Crystal  Symmetry  Case  Theory  Work function [eV]  experiment
AlLiNbSc  F-43m  (1 1 0) surface plane  r2SCAN  3.84  -
Ta11Ru6Hg2  I4/mmm  (001) surface  r2SCAN  3.87  -
CaScO2  R-3m  (0001) surface  r2SCAN  3.54  -
CaSc2Hf2N5  C2/m  (31-2) surface  r2SCAN  2.00  -
Ag6Al2Zr  I4/mmm  (0 0 1) surface plane  PBEsol  4.41  -
CaAl3  Cmcm  (010) surface  r2SCAN  3.19  -
CdZr  Cmcm  (0 1 0) surface plane  PBEsol  3.82  -
MoS6Ta3  P6_3/mcm  (11-24) surface plane  r2SCAN+rVV10  4.47  -
Nb3Re  Fm-3m  (1 1 1) surface plane  r2SCAN  3.67  -
Al2CGa2  R-3m  (01-12) surface plane  r2SCAN  3.87  -
C2NZr6  C2/m  (0 0 1) surface plane  r2SCAN  4.45  -
N6Nb5  P6_3/mcm  (10-12) surface plane  r2SCAN  3.36  -
CdNa2  P6_3/mmc  (10-13) surface plane  r2SCAN+rVV10  2.58  -
BHf2N  Cmcm  (1 1 1) surface plane  r2SCAN  3.19  -
α-cerium  Fm-3m  (1 1 0) surface plane  r2SCAN  3.08  Ce (fcc, Fm-3m): work function 2.9 eV
Ge3Y5  P6_3/mcm  (10-12) surface plane  r2SCAN  3.40  -